First-principles data

the elementary step COOH* → CO2* + H* on O-covered Ru(0001) with 11.8 preadsorbed O atoms per nm² (surface cell area 1.02 nm²) was studied in rev-vdW-DF2, where its O-H separation at the saddle point for the dissociating bond equals 1.53 angstrom, its imaginary frequency of the transition state (magnitude, rigid slab) equals 694 cm⁻¹, its total net Bader charge of the adsorbed species in the TS geometry equals -0.39 e and its change in forward activation energy on including zero-point energy equals -0.20 eV.

Within rev-vdW-DF2, the reaction H2O* + I* → HI* + OH* on the Rh(111) surface is found to have an O-H separation at the saddle point for the dissociating bond of 2.14 angstrom, a d(H–I) at the transition state for the incipient bond of 1.70 angstrom, an imaginary frequency of the transition state (magnitude, rigid slab) of 45 cm⁻¹, a total net Bader charge of the adsorbed species in the TS geometry of -0.20 e and a change in forward activation energy on including zero-point energy of -0.14 eV.

COOH* dissociation to CO2* + H* at the (321) surface of molybdenum was studied in rev-vdW-DF2, where its O-H separation at the saddle point for the dissociating bond equals 1.24 angstrom, its imaginary frequency of the transition state (magnitude, rigid slab) equals 1353 cm⁻¹, its total net Bader charge of the adsorbed species in the TS geometry equals -1.21 e and its change in forward activation energy on including zero-point energy equals -0.20 eV.

CH2C(CH2)OH* dissociation to CH2C(CH2)O* + H* at the (111) surface of iridium was studied in rev-vdW-DF2, where its O-H separation at the saddle point for the dissociating bond equals 1.30 angstrom, its imaginary frequency of the transition state (magnitude, rigid slab) equals 1288 cm⁻¹, its total net Bader charge of the adsorbed species in the TS geometry equals -0.14 e and its change in forward activation energy on including zero-point energy equals -0.18 eV.

CH3C(CH)OH_ads → CH3C(CH)O_ads + H_ads on silicon-terminated CoSi2(111) was studied in rev-vdW-DF2, where its O-H separation at the saddle point for the dissociating bond equals 1.41 angstrom, its imaginary frequency of the transition state (magnitude, rigid slab) equals 1059 cm⁻¹, its total net Bader charge of the adsorbed species in the TS geometry equals -0.85 e and its change in forward activation energy on including zero-point energy equals -0.20 eV.

the reaction COH* → CO* + H* on Mo/N-terminated β-Mo2N(001) was studied in rev-vdW-DF2, where its O-H separation at the saddle point for the dissociating bond equals 1.36 angstrom, its imaginary frequency of the transition state (magnitude, rigid slab) equals 1426 cm⁻¹, its total net Bader charge of the adsorbed species in the TS geometry equals -1.05 e and its change in forward activation energy on including zero-point energy equals -0.18 eV.

the reaction HCOOH* → HCOO* + H* on Cu(111) was studied in rev-vdW-DF2, where its O-H separation at the saddle point for the dissociating bond equals 1.53 angstrom, its imaginary frequency of the transition state (magnitude, rigid slab) equals 904 cm⁻¹, its total net Bader charge of the adsorbed species in the TS geometry equals -0.52 e and its change in forward activation energy on including zero-point energy equals -0.20 eV.

Within rev-vdW-DF2, Cl* + H2O* → OH* + HCl* on Si-terminated Mo5Si3(110) is found to have an O-H separation at the saddle point for the dissociating bond of 1.24 angstrom, a d(H–Cl) at the transition state for the incipient bond of 1.52 angstrom, an imaginary frequency of the transition state (magnitude, rigid slab) of 131 cm⁻¹, a total net Bader charge of the adsorbed species in the TS geometry of -0.64 e and a change in forward activation energy on including zero-point energy of -0.10 eV.

CH3C(CH3)OH* dissociation to CH3C(CH3)O* + H* at the (111) surface of nickel was studied in rev-vdW-DF2, where its O-H separation at the saddle point for the dissociating bond equals 1.39 angstrom, its imaginary frequency of the transition state (magnitude, rigid slab) equals 1232 cm⁻¹, its total net Bader charge of the adsorbed species in the TS geometry equals -0.30 e and its change in forward activation energy on including zero-point energy equals -0.21 eV.

the reaction HCOOH* + O* → HCOO* + OH* on the W(110) surface was studied in rev-vdW-DF2, where its O-H separation at the saddle point for the dissociating bond equals 1.29 angstrom, its d(H–O) at the transition state for the incipient bond equals 1.18 angstrom, its imaginary frequency of the transition state (magnitude, rigid slab) equals 1026 cm⁻¹, its total net Bader charge of the adsorbed species in the TS geometry equals -2.02 e and its change in forward activation energy on including zero-point energy equals -0.12 eV.

Within rev-vdW-DF2, COH* dissociation to CO* + H* at the (0001) surface of cobalt is found to have an O-H separation at the saddle point for the dissociating bond of 1.31 angstrom, an imaginary frequency of the transition state (magnitude, rigid slab) of 1530 cm⁻¹, a total net Bader charge of the adsorbed species in the TS geometry of -0.50 e and a change in forward activation energy on including zero-point energy of -0.18 eV.

Within rev-vdW-DF2, COOH_ads → CO2_ads + H_ads on silicon-terminated NiSi2(111) is found to have an O-H separation at the saddle point for the dissociating bond of 1.25 angstrom, an imaginary frequency of the transition state (magnitude, rigid slab) of 1297 cm⁻¹, a total net Bader charge of the adsorbed species in the TS geometry of -0.92 e and a change in forward activation energy on including zero-point energy of -0.15 eV.

the step in which adsorbed H2O and adsorbed Cl react to give adsorbed HCl and adsorbed OH on Al/Sc-terminated Al3Sc(111) was studied in rev-vdW-DF2, where its O-H separation at the saddle point for the dissociating bond equals 1.36 angstrom, its d(H–Cl) at the transition state for the incipient bond equals 1.45 angstrom, its imaginary frequency of the transition state (magnitude, rigid slab) equals 188 cm⁻¹, its total net Bader charge of the adsorbed species in the TS geometry equals -0.92 e and its change in forward activation energy on including zero-point energy equals -0.11 eV.

Within rev-vdW-DF2, the elementary step H2O* → OH* + H* on the Si-terminated (011) surface of MnP-type RhSi (axes b < a < c) is found to have an O-H separation at the saddle point for the dissociating bond of 1.26 angstrom, an imaginary frequency of the transition state (magnitude, rigid slab) of 1182 cm⁻¹, a total net Bader charge of the adsorbed species in the TS geometry of -0.34 e and a change in forward activation energy on including zero-point energy of -0.16 eV.

Within rev-vdW-DF2, the Langmuir–Hinshelwood step acac(a) + CH3OH(a) → Hacac(a) + CH3O(a) over Pt(111) (Hacac: acetylacetone (enol), acac: acetylacetonate) is found to have an O-H separation at the saddle point for the dissociating bond of 1.22 angstrom, a d(O–H) at the transition state for the incipient bond of 1.22 angstrom, an imaginary frequency of the transition state (magnitude, rigid slab) of 756 cm⁻¹, a total net Bader charge of the adsorbed species in the TS geometry of -0.27 e and a change in forward activation energy on including zero-point energy of -0.12 eV.

Within rev-vdW-DF2, the surface dissociation step CH2OH* + * → HCHO* + H* on Ni/Si-terminated NiSi(111) is found to have an O-H separation at the saddle point for the dissociating bond of 1.30 angstrom, an imaginary frequency of the transition state (magnitude, rigid slab) of 1233 cm⁻¹, a total net Bader charge of the adsorbed species in the TS geometry of -1.11 e and a change in forward activation energy on including zero-point energy of -0.19 eV.

Within rev-vdW-DF2, COH_ads → CO_ads + H_ads on aluminum-terminated Al3Ti(110) is found to have an O-H separation at the saddle point for the dissociating bond of 1.35 angstrom, an imaginary frequency of the transition state (magnitude, rigid slab) of 1353 cm⁻¹, a total net Bader charge of the adsorbed species in the TS geometry of -2.36 e and a change in forward activation energy on including zero-point energy of -0.18 eV.

Within rev-vdW-DF2, the MoSi2(10-11) surface reaction COH* → CO* + H* (hexagonal crystal structure, Si-terminated slab) is found to have an O-H separation at the saddle point for the dissociating bond of 1.31 angstrom, an imaginary frequency of the transition state (magnitude, rigid slab) of 1543 cm⁻¹, a total net Bader charge of the adsorbed species in the TS geometry of -0.83 e and a change in forward activation energy on including zero-point energy of -0.18 eV.

CH2OH_ads → HCHO_ads + H_ads on silicon-terminated Mo3Si(110) was studied in rev-vdW-DF2, where its O-H separation at the saddle point for the dissociating bond equals 1.44 angstrom, its imaginary frequency of the transition state (magnitude, rigid slab) equals 1270 cm⁻¹, its total net Bader charge of the adsorbed species in the TS geometry equals -1.07 e and its change in forward activation energy on including zero-point energy equals -0.22 eV.

Within rev-vdW-DF2, the surface dissociation step COH* + * → CO* + H* on Al/Ni-terminated NiAl(110) is found to have an O-H separation at the saddle point for the dissociating bond of 1.35 angstrom, an imaginary frequency of the transition state (magnitude, rigid slab) of 1452 cm⁻¹, a total net Bader charge of the adsorbed species in the TS geometry of -1.65 e and a change in forward activation energy on including zero-point energy of -0.18 eV.

the dissociation of adsorbed H2O to adsorbed OH and H on Sc/Si-terminated ScSi(010) (unit cell with c < a < b) was studied in rev-vdW-DF2, where its O-H separation at the saddle point for the dissociating bond equals 1.34 angstrom, its imaginary frequency of the transition state (magnitude, rigid slab) equals 963 cm⁻¹, its total net Bader charge of the adsorbed species in the TS geometry equals -0.66 e and its change in forward activation energy on including zero-point energy equals -0.20 eV.

Within rev-vdW-DF2, the reaction H2O* + I* → HI* + OH* on Si-terminated tetragonal WSi2(112) is found to have an O-H separation at the saddle point for the dissociating bond of 1.47 angstrom, a d(H–I) at the transition state for the incipient bond of 1.78 angstrom, an imaginary frequency of the transition state (magnitude, rigid slab) of 246 cm⁻¹, a total net Bader charge of the adsorbed species in the TS geometry of -0.70 e and a change in forward activation energy on including zero-point energy of -0.17 eV.

Within rev-vdW-DF2, CH2OH_ads → HCHO_ads + H_ads on silicon-terminated NbSi2(10-12) is found to have an O-H separation at the saddle point for the dissociating bond of 1.44 angstrom, an imaginary frequency of the transition state (magnitude, rigid slab) of 1252 cm⁻¹, a total net Bader charge of the adsorbed species in the TS geometry of -1.14 e and a change in forward activation energy on including zero-point energy of -0.20 eV.

Within rev-vdW-DF2, the H2O* → OH* + H* step on the Si-terminated IrSi(011) slab (axes b < a < c) is found to have an O-H separation at the saddle point for the dissociating bond of 1.22 angstrom, an imaginary frequency of the transition state (magnitude, rigid slab) of 1156 cm⁻¹, a total net Bader charge of the adsorbed species in the TS geometry of -0.29 e and a change in forward activation energy on including zero-point energy of -0.15 eV.

Within rev-vdW-DF2, the reaction CHOH* → HCO* + H* on Al/Co-terminated CoAl(110) is found to have an O-H separation at the saddle point for the dissociating bond of 1.45 angstrom, an imaginary frequency of the transition state (magnitude, rigid slab) of 987 cm⁻¹, a total net Bader charge of the adsorbed species in the TS geometry of -0.32 e and a change in forward activation energy on including zero-point energy of -0.18 eV.

the CH2CCHC(CH2)OH* → CH2CCHC(CH2)O* + H* step on the Si-terminated PtSi(011) slab (axes b < a < c) was studied in rev-vdW-DF2 (remark: the barrier may be too low, as DFT didn't follow the whole path), where its O-H separation at the saddle point for the dissociating bond equals 1.54 angstrom, its imaginary frequency of the transition state (magnitude, rigid slab) equals 241 cm⁻¹, its total net Bader charge of the adsorbed species in the TS geometry equals -1.70 e and its change in forward activation energy on including zero-point energy equals -0.16 eV.

OH* dissociation to H* and O* on the Al/Rh-terminated RhAl(110) surface was studied in rev-vdW-DF2, where its O-H separation at the saddle point for the dissociating bond equals 1.29 angstrom, its imaginary frequency of the transition state (magnitude, rigid slab) equals 1258 cm⁻¹, its total net Bader charge of the adsorbed species in the TS geometry equals -1.18 e and its change in forward activation energy on including zero-point energy equals -0.17 eV.

Within rev-vdW-DF2, the reaction H2O* → OH* + H* on N-terminated ε-TaN(10-11) is found to have an O-H separation at the saddle point for the dissociating bond of 1.17 angstrom, an imaginary frequency of the transition state (magnitude, rigid slab) of 925 cm⁻¹, a total net Bader charge of the adsorbed species in the TS geometry of -0.08 e and a change in forward activation energy on including zero-point energy of -0.13 eV.